First-principles data

When Hf2SnGeO8 in Immm, orthorhombic is calculated with PBEsol, the longitudinal speed of sound in a polycrystal is 6.591 km/s, the transverse speed of sound in a polycrystal is 3.551 km/s and the elastic Debye temperature is 521.3 K.
We ran MACE-MPA-0 (machine-learned potential) on rock-salt europium monoxide and found that its longitudinal speed of sound in a polycrystal is 4.612 km/s, its transverse speed of sound in a polycrystal is 2.700 km/s and its elastic Debye temperature is 350.7 K. In experiments on it, the Debye temperature is 350 K.
When c-silicon is calculated with AM05, the longitudinal speed of sound in a polycrystal is 8.700 km/s, the transverse speed of sound in a polycrystal is 5.174 km/s and the elastic Debye temperature is 627.5 K. In experiments on Si (Fd-3m), the longitudinal speed of sound is 8.97 km/s, the transverse speed of sound is 5.41 km/s and the Debye temperature is 645 K (cubic, single crystal).
When Al3PSbAs in Cm, monoclinic is calculated with PET-OMAD-S (machine-learned potential), the longitudinal speed of sound in a polycrystal is 5.533 km/s, the transverse speed of sound in a polycrystal is 3.061 km/s and the elastic Debye temperature is 352.6 K.